Calculated properties

We ran spin-polarised G₀W₀@HSE06 on ZrVO4 (P2/c) and found that its HSE06+G0W0 offset of the lowest empty d level above the conduction band minimum is 0.00 eV. When HoAlO3 (Pnma) is calculated with r²SCAN+U, the bulk elastic modulus is 216 GPa. We ran DFT-HSE06 on Sr5Mn5O13 (P4/m) and found that its maximum atomic magnetic moment μ_max is 3.17 Bohr magnetons, its Js is 0.00 T and its FM stabilisation energy against the most favourable competing order is -45 meV per magnetic atom. When ordered Zr1.5Ti0.5PbN (P3m1) is calculated with DFT-r2SCAN, the bulk elastic modulus is 134 GPa. When MgRh2Si (Fm-3m) is calculated with DFT-r2SCAN, the reaction energy for release of solid Mg is 0.62 eV per Mg atom and the weight loss as magnesium in the first decomposition step is 4.7 %. We ran DFT-HSE06 on Cs2NaAl3F12 (R-3m) and found that its calculated bandgap energy is 9.45 eV. We ran DFT-r2SCAN on the (102) surface of Be2TeSe (I-42d) and found that its IP is 5.83 eV. We ran DFT-r2SCAN on CoNiGa2 (Fm-3m) and found that its magnetic moment per atom is 0.34 Bohr magnetons per atom.